Compound & Symmetry & Case & Functional & Remark & Result \\
\hline
Ni2Cu2N & P4/mmm & +1.6% uniaxial deformation along [110], cell otherwise fixed & r2SCAN+rVV10 & doubtful & average DOS within approximately ±0.2 eV of the Fermi level 0.425 states/eV per atom; spin polarisation in the vicinity of the Fermi level -42.85 % \\
CaZrRh2In10 & Pmmm & - & DFT (r2SCAN) & doubtful: it includes the strain energy of another functional's geometry & heat of formation -0.42 eV atom⁻¹ \\